First-principles data

fcc Ca(110) surface, 17.4 Å thick layer by PBEsol => γ_surf 0.59 J/m²
PtNiSi2 (Pmn21), (100) surface, 3.5 Å film by revPBE (remark: doubtful: it includes the strain energy of another functional's geometry) => γ_surf 1.38 J/m²
NbO4Ti(010) surface (Cmmm), 10.0 Å thick layer by LDA => γ_surf 0.79 J/m²
Mo(001) surface, 9.5 Å thick layer by LDA (remark: doubtful: it includes the strain energy of another functional's geometry) => γ_surf 3.65 J/m²; vs lab value: Mo (Im-3m): mean surface energy = 1.96 J/m² (solid-vapor, at the melting point)
hcp Al(10-10) surface, 14.8 Å thick layer by CHGNet 0.3.0 (machine-learned potential) => γ_surf 0.42 J/m²; vs lab value: Al (Fm-3m): mean surface energy = 0.98 J/m² (crystal-vapor)
MnNbP(010) surface (Pnma), 3.6 Å thick layer by PBE => γ_surf 2.36 J/m²
La3O6Y(11-20) surface (P3m1), 5.8 Å thick layer by r²SCAN+rVV10 (remark: doubtful: it includes the strain energy of another functional's geometry) => γ_surf 1.41 J/m²
tetragonal HfO2(100) surface, 7.1 Å thick layer by RPBE (remark: doubtful: it includes the strain energy of another functional's geometry) => γ_surf 0.72 J/m²